Ca₂IrCuN₂ (Pmmm, orthorhombic) was studied in PBEsol, where its lowest zone-center optical phonon frequency (negative if imaginary) equals 74.63 cm⁻¹.

Within r²SCAN, Hf2N2Se (P63/mmc) is found to have a lowest zone-center optical phonon frequency (negative if imaginary) of 51.48 cm⁻¹, a mean phonon thermal conductivity κph at a temperature of 300 K of 17.12 W/(m·K), a κL (⊥ c, 300 K) of 21.15 W/(m·K), a lattice thermal conductivity κL along c at 300 K of 9.071 W/(m·K) and a direction-averaged lattice contribution to the thermal conductivity at 300 K with every element isotopically pure of 18.85 W/(m·K).